DFT results

Crystal  Space group  Case  Functional  Midgap formation energy [eV]
normal spinel Mg2TiO4  Fd-3m  interstitial O, in the growth that favours it most  r2SCAN with HSE06 band edges  3.12